compound	symmetry	functional	result
ordered Cd0.75Zn0.25S	P63mc, no. 186	ensemble Monte Carlo (on r2SCAN's valleys corrected by HSE06)	(v_peak − v_d(2E_peak))/v_peak for electrons 33 %; peak drift velocity v_p of electrons 1.97 10⁷ cm/s; field E at which electron v_d reaches 90% of v_max 48 kV/cm; electron mobility parallel to the electric field (Monte Carlo) 540 cm² V⁻¹ s⁻¹; field E_peak of maximum electron drift velocity 63 kV/cm; average carrier energy for electrons under a 100 kV/cm applied field 0.983 eV
Li2Ga3AlAs2Te4	P-4m2, no. 115	ensemble Monte Carlo (on r2SCAN's valleys corrected by HSE06)	(v_peak − v_d(2E_peak))/v_peak for electrons 19 %; peak drift velocity v_p of electrons 1.19 10⁷ cm/s; field E at which electron v_d reaches 90% of v_max 33 kV/cm; electron mobility parallel to the electric field (Monte Carlo) 510 cm² V⁻¹ s⁻¹; average carrier energy for electrons under a 100 kV/cm applied field 0.379 eV; mean electron velocity over the first 50 nm of travel (E = 100 kV/cm) 1.76 10⁷ cm/s
In2Ga2AsP3	C2	ensemble Monte Carlo (on r2SCAN's valleys corrected by HSE06)	(v_peak − v_d(2E_peak))/v_peak for electrons 32 %; peak drift velocity v_p of electrons 2.17 10⁷ cm/s; field E at which electron v_d reaches 90% of v_max 7.0 kV/cm; electron mobility parallel to the electric field (Monte Carlo) 4700 cm² V⁻¹ s⁻¹; field E_peak of maximum electron drift velocity 9.7 kV/cm; average carrier energy for electrons under a 100 kV/cm applied field 0.693 eV
ordered Hg0.25Cd0.75S	P-43m, no. 215	ensemble Monte Carlo (on r2SCAN's valleys corrected by HSE06)	(v_peak − v_d(2E_peak))/v_peak for electrons 28 %; peak drift velocity v_p of electrons 1.98 10⁷ cm/s; field E at which electron v_d reaches 90% of v_max 39 kV/cm; electron mobility parallel to the electric field (Monte Carlo) 560 cm² V⁻¹ s⁻¹; field E_peak of maximum electron drift velocity 50 kV/cm; average carrier energy for electrons under a 100 kV/cm applied field 1.064 eV
ordered Ge0.75Si0.25S2	P-42m, no. 111	ensemble Monte Carlo (on r2SCAN's valleys corrected by HSE06)	(v_peak − v_d(2E_peak))/v_peak for electrons 7 %; peak drift velocity v_p of electrons 1.16 10⁷ cm/s; field E at which electron v_d reaches 90% of v_max 87 kV/cm; electron mobility parallel to the electric field (Monte Carlo) 220 cm² V⁻¹ s⁻¹; average carrier energy for electrons under a 100 kV/cm applied field 0.097 eV; mean electron velocity over the first 50 nm of travel (E = 100 kV/cm) 1.08 10⁷ cm/s
LiBeP	F-43m, no. 216	ensemble Monte Carlo (on r2SCAN's valleys corrected by HSE06)	(v_peak − v_d(2E_peak))/v_peak for electrons 15 %; peak drift velocity v_p of electrons 1.90 10⁷ cm/s; field E at which electron v_d reaches 90% of v_max 98 kV/cm; electron mobility parallel to the electric field (Monte Carlo) 800 cm² V⁻¹ s⁻¹; average carrier energy for electrons under a 100 kV/cm applied field 0.122 eV; mean electron velocity over the first 50 nm of travel (E = 100 kV/cm) 1.64 10⁷ cm/s
Cu2CdSiSe3S	Cm	ensemble Monte Carlo (on r2SCAN's valleys corrected by HSE06)	(v_peak − v_d(2E_peak))/v_peak for electrons 23 %; peak drift velocity v_p of electrons 1.62 10⁷ cm/s; field E at which electron v_d reaches 90% of v_max 19 kV/cm; electron mobility parallel to the electric field (Monte Carlo) 960 cm² V⁻¹ s⁻¹; field E_peak of maximum electron drift velocity 25 kV/cm; average carrier energy for electrons under a 100 kV/cm applied field 0.721 eV